Computed values

We ran r2SCAN+U on CrHfSbO6 in P42nm, No. 102 and found that its magnetization M is 0.00 μB per atom.